Computed values

| Crystal | System | Method | Remark | log10 of the site-normalized backward rate constant in s⁻¹ at unit coverages, 300 °C |
|---|---|---|---|---|
| reaction of adsorbed Ru(acac)2 with adsorbed O to Ru(acac)* + CH3C(O)2CHC(CH3)O* on Ru(10-11) | acac: acetylacetonate | harmonic transition-state theory on optB88-vdW//rev-vdW-DF2 | the same calculation in rev-vdW-DF2 missed its lab check on barriers; close to its periodic image, so may depend on the cell's size; the path may rise further; a much lower path may exist; only an estimate, as no saddle converged | -3.9 |